Simulation summary

Q: What does GGA-PBEsol give for ordered Rb0.5K0.5CuH2 [F-43m] (remark: doubtful: the cell and its end members may not have kept one structure)?
A: The energy of mixing from KCuH2 and RbCuH2 in the I-42d structure is 4.058 meV/atom.